DFT results

With transition-state theory on HSE06-D3(BJ)//r²SCAN+rVV10, we obtain for the etch step (*Si)2SiBr2 + HBr(g) → (*Si)SiBr3 + *SiH (HBr breaking the Si-Si back bond; once the site has reacted with 1 HBr) on (2×1) Si(100) with Br on every dimer atom, one each (surface area of 1.18 nm² per cell) (remark: r2SCAN+rVV10 missed its lab check on barriers; a lower path may exist; includes the strain of a crowded layer) a log10 of the rate of crossing the barrier in s⁻¹ (from the gas at 1 Torr, per free site, 25 °C) of -25.2, a log10 of the rate of crossing the barrier in s⁻¹ (from the gas at 1 Torr, per free site, 250 °C) of -13.4, a log10 of the rate of crossing the barrier in s⁻¹ (from the gas at 1 Torr, per free site, 600 °C) of -7.1, a log10 of the rate constant of crossing the barrier in s⁻¹ (from the adsorbed state, 25 °C) of -20.1, a log10 of the rate constant of crossing the barrier in s⁻¹ (from the adsorbed state, 250 °C) of -6.7 and a log10 of the rate constant of crossing the barrier in s⁻¹ (from the adsorbed state, 600 °C) of 0.4.
Calculations on Pt(CH3)(CO) on the Si-terminated PtSi(011) surface (axes b < a < c) with rev-vdW-DF2 (remark: a pose with a barely broken bond is lower; some starts fell apart, so it may be short-lived) yield a net Bader charge on the adsorbate of -0.45 e, a work function change on adsorption (one adsorbate per 1.58 nm²) of -0.10 eV and a highest harmonic wavenumber of the adsorbate of 3063 cm-1.
With r²SCAN + transition-state theory, we obtain for H interstitial in amorphous In-Zn-O (In:Zn = 5:1) (realization no. 1 of the 174-atom cell) (remark: a learned potential made the glass; the activation energy is too high, to judge by measurements) an activation energy of the defect's diffusivity (charge +1, 100 to 400 °C) of 1.11 eV and a log10 of the diffusivity's Arrhenius prefactor in cm²/s (charge +1, 100 to 400 °C) of -2.4.
Calculations on an O atom (bonded to 1 In and 2 Ga; to 1 In and 3 Ga without the defect; 1.78 Å from the defect) at an O vacancy (charge +2; the missing O was bonded to 2 Ga and 1 Zn; nearest metals Ga at 2.3 Å, Zn at 2.4 Å, Ga at 2.4 Å, Ga at 3.1 Å and In at 3.5 Å) in InGaZnO4 in the amorphous state with LAK on r²SCAN geometries (remark: such values missed their lab check; a learned potential made the glass) yield a quadrupole coupling C_Q of ¹⁷O of -4.47 MHz.
Calculations on a Ga atom (neighbours O at 1.83, 1.83, 1.86 and 1.93 Å; nearest metal In at 2.95 Å; 4.88 Å from the defect) at an O vacancy (charge +1; the missing O was bonded to 1 In, 1 Ga and 1 Zn; nearest metals In at 2.2 Å, Ga at 2.5 Å, Zn at 2.6 Å, Zn at 2.7 Å and In at 3.4 Å) in amorphous 3:2:1 indium-gallium-zinc oxide with HSE06 on r²SCAN geometries (remark: a learned potential made the glass; it may ionize in a larger cell; this form is never the stable one in HSE06) yield a net s spin on the atom (in its PAW sphere) of 0.008 electrons, a net p spin on the atom (in its PAW sphere) of 0.003 electrons and a net d spin on the atom (in its PAW sphere) of 0.001 electrons.
Calculations on the reaction SiCl4(g) → SiCl3* + Cl* (dissociative adsorption; SiCl3 goes to the Si atom and Cl to the C atom) at an atom of a step's edge and a top atom bonded to it (bare C and bare Si) on H-covered 4H-SiC(0001) with bilayer steps, apart from the reacting sites (A = 2.62 nm² per surface cell) with rev-vdW-DF2//r²SCAN+rVV10 (remark: not checked against measurements) yield an adsorption energy before reaction (negative if bound) of -0.49 eV and a reaction energy (from the separated reactants to the product) of -0.93 eV.
Calculations on a free-standing (111) film of 2 cation layers cut from cubic P-43m ZrO2 (bare) with one-shot HSE06 on r²SCAN+rVV10 orbitals and geometries (remark: not checked against measurements) yield an energy of the crystal that it was cut from relative to the bulk monoclinic (P21/c) phase of 126.6 meV per cation.
With harmonic transition-state theory on r²SCAN+rVV10//rev-vdW-DF2, we obtain for the reaction RuCp2* + H* → Ru(Cp)* + CpH* on Ru/Si-terminated CsCl-type RuSi(110) (remark: the same calculation in rev-vdW-DF2 missed its lab check on barriers; the path may rise further; only an estimate, as no saddle converged) a log10 of the forward rate constant in s⁻¹ (200 °C, per site at unit coverages) of 10.1, a log10 of the forward rate constant in s⁻¹ (300 °C, per site at unit coverages) of 10.4, a log10 of the forward rate constant in s⁻¹ (400 °C, per site at unit coverages) of 10.7 and a log10 of the backward rate constant in s⁻¹ (300 °C, per site at unit coverages) of 1.7.
Calculations on wurtzite Al0.75Sc0.25N:Ti with 18.8% cation-site substitution and 6.25% of cation sites vacant for charge compensation (no applied stress, one SQS realization with cell contents Al24Sc12Ti9N48) with r²SCAN+rVV10 yield a mean Bader charge of Al of 2.50 e, a mean Bader charge of Ti of 2.05 e, a mean Bader charge of Sc of 1.90 e and a mean Bader charge of N of -2.11 e.
Calculations on the aqueous cleavage of the Si-O bond of Si(OSiH3)2F-OSiH3 (a cluster model of SiO2) by H2O2 (keeping its O-O bond) (3 further explicit waters, etchant at 1 mol/L, associative path) with ωB97M-V/C-PCM//B3LYP-D4 (remark: this method missed its lab check) yield a Gibbs energy of the reactant complex relative to the separated reactants (25 °C) of 31.3 kJ/mol, a Gibbs energy of the first intermediate relative to the separated reactants (adduct, 25 °C) of 71.2 kJ/mol, a Gibbs energy of the second transition state relative to the separated reactants (H transfer, 25 °C) of 80.7 kJ/mol, a Gibbs energy of the second intermediate relative to the separated reactants (adduct, 25 °C) of 80.9 kJ/mol, a Gibbs energy of the third transition state relative to the separated reactants (Si-O breaks, 25 °C) of 79.8 kJ/mol and a Gibbs energy of the product complex relative to the separated reactants (25 °C) of 62.5 kJ/mol.
With RPBE, we obtain for grain boundary diffusion of O along the Σ3(111)[1-10] symmetric tilt boundary of fcc Al (remark: the same calculation in r2SCAN missed its lab check) an activation energy including any defect formation (along [1-10]) of 0.76 eV, an activation energy including any defect formation (along [11-2]) of 0.76 eV, an activation energy in the easiest direction minus the bulk's of -0.25 eV and an activation energy in the easiest direction minus the bulk's, plus the segregation energy of -0.25 eV.
Calculations on the gas-phase reaction Te(OMe)2 + NH3 → Te(NH2)(OMe) + MeOH with transition-state theory on CCSD(T)//PBE0-D3(BJ) (remark: not checked against measurements; the barrier from the reactants' complex may be much higher) yield a log10 of the rate per molecule in s⁻¹ under 100 Pa of the co-reactant (200 °C) of -6.4, a log10 of the rate per molecule in s⁻¹ under 100 Pa of the co-reactant (300 °C) of -4.9 and a log10 of the rate per molecule in s⁻¹ under 100 Pa of the co-reactant (400 °C) of -3.8.
Calculations on gas-phase dissociative attachment (e + LaBr2(NH2) → NH2⁻ + LaBr2) with B2GP-PLYP-D3(BJ)//ωB97X-D3(BJ) (remark: not checked against measurements) yield a thermochemical threshold energy at 0 K of 3.48 eV.
Calculations on the surface reaction C2(ad) → 2 C(ad) on the Mo3Si(110) slab terminated by Si atoms with rev-vdW-DF2 (remark: this method missed its lab check) yield an activation barrier from the adsorbed reactant of 1.71 eV.
Calculations on the reaction InCp → C5H4In* + H* (by C-H scission, on the surface's metal atoms; InCp = (cyclopentadienyl)indium) on pristine TiN(100) (A = 1.16 nm² per cell) with rev-vdW-DF2//r²SCAN+rVV10 (remark: r2SCAN+rVV10 missed its lab check on barriers; its electronic state is in doubt) yield an activation barrier (from the adsorbed state) of 1.65 eV and a transition-state energy (relative to the separated reactants) of 0.99 eV.
Calculations on Ru in place of one Mo atom in the top plane of the Mo(111) surface with RPBE on rescaled rev-vdW-DF2 geometries (remark: the same calculation in rev-vdW-DF2 missed its lab check on pure metals) yield a substitution energy (Ru taken from solid Ru, Mo returned to solid Mo) of -0.24 eV and a segregation energy (from the like site 5.2 Å deep, negative if this site is favored) of -0.79 eV.
Calculations on the model's 121 Si atoms bonded to four Si in the Si in a stack of SiO2 on Si(111) with PBEsol on HSE06 geometries (remark: atoms' shifts narrowly missed their lab check; one small model of the interface; the frozen core made Si's shifts 12% too large in test molecules) yield a mean initial-state Si 2p binding-energy shift (relative to the mean line inside the Si) of -0.06 eV, a lowest initial-state Si 2p binding-energy shift (relative to the mean line inside the Si) of -0.55 eV and a highest initial-state Si 2p binding-energy shift (relative to the mean line inside the Si) of 0.23 eV.
Calculations on F⁻-induced Si–Si bond scission in the silicon model cluster SiH2F–SiH3 in water (plus 3 explicit H2O, etchant conc. 1 M, proceeding associatively) with ωB97M-V/SMD//B3LYP-D4 (remark: this method missed its lab check; rough, as its top isn't a saddle) yield a Gibbs energy barrier at 25 °C (largest rise from the reactants or any minimum reached first) of 62.6 kJ/mol, a log10 of the Eyring rate per bond in s⁻¹ (25 °C, 1 mol/L of etchant) of 1.8 and a log10 of the second-order Eyring rate constant per bond in L mol⁻¹ s⁻¹ (25 °C, dilute limit) of 2.2.
Calculations on tetrakis(dimethylamido)hafnium adsorbed on a full inhibitor layer of trimethoxy(propyl)silane (bound by Si(nPr)(OMe)3 → SiC5H13O2* + CH2O* + ½ H2; 2.0 per nm²), less one molecule per cell, on clean W(110) (A = 1.48 nm² per cell) with transition-state theory on r²SCAN+rVV10 (remark: not checked against measurements; the reference layer relaxed to a lower form; with estimated vibrations) yield a Arrhenius activation energy of molecular desorption (250 °C) of 2.05 eV, a log10 of the prefactor of molecular desorption in s⁻¹ (250 °C) of 23.7, a log10 of the rate constant of molecular desorption in s⁻¹ (150 °C) of -0.7, a log10 of the rate constant of molecular desorption in s⁻¹ (250 °C) of 3.9 and a log10 of the rate constant of molecular desorption in s⁻¹ (350 °C) of 7.1.
Calculations on Cl adatom on NH2/H-terminated GaN(10-10) (one NH2 per top Ga, one H per top N) (coverage of 1.01 × 10¹⁴ cm⁻²) with HSE06-D3//r²SCAN+rVV10 (remark: not checked against measurements) yield an adsorption energy (negative if bound) of -1.46 eV and an adsorption energy (against half a free Cl2 molecule) of -0.14 eV.
With r²SCAN+rVV10//rev-vdW-DF2, we obtain for CH2CHCHCH2 on the (0001) surface of ruthenium (remark: the same calculation in rev-vdW-DF2 missed its lab check on binding energies) a harmonic free energy of adsorption at 10 Pa (200 °C) of -1.60 eV, a harmonic free energy of adsorption at 10 Pa (300 °C) of -1.32 eV and a harmonic free energy of adsorption at 10 Pa (400 °C) of -1.04 eV.
Calculations on wurtzite Al0.75Sc0.25N with Y on 4.17% of the cation sites (stress-free, one quasi-random Al34Sc12Y2N48 cell, single domain) with HSE (remark: not checked against measurements) yield an elastic constant C11 of 316 GPa, an elastic constant C12 of 146 GPa, an elastic constant C13 of 129 GPa, an elastic constant C33 of 237 GPa and an elastic constant C44 of 102 GPa.
Calculations on Rh substituting for Si in cubic CoSi2 (space group Fm-3m) with RPBE (remark: not checked against measurements) yield a formation energy relative to that of Rh's most stable site (extreme Co-rich limit, where a native defect costs no energy) of 1.04 eV, a formation energy relative to that of Rh's most stable site (extreme Si-rich limit, where a native defect costs no energy) of 2.40 eV and a formation energy relative to that of Rh's most stable site (chemical potentials midway between their two extremes) of 1.72 eV.
Calculations on the band of the bend of CH bonded to two C and Hf (mixed with the C-C stretch of CH bonded to two C and Hf; the 4th highest in wavenumber of 6 such; 2 modes per cell) at the reacting site after the step O-Hf(C5H5)(NMe2)2* → O-HfH(C5H5)(NMe2)* + MeN=CH2 (earlier: HfCp(NMe2)3 binds at O-H and loses NMe2 as HNMe2) on alpha-cristobalite SiO2 (101) surface carrying 4.9 × 10¹⁴ single silanols/cm² (in-plane cell area of 1.6 nm²) with GGA-PBEsol (remark: not checked against measurements; the product may have lower forms) yield an infrared intensity (per cell, field normal to the surface) of 1.1 km/mol.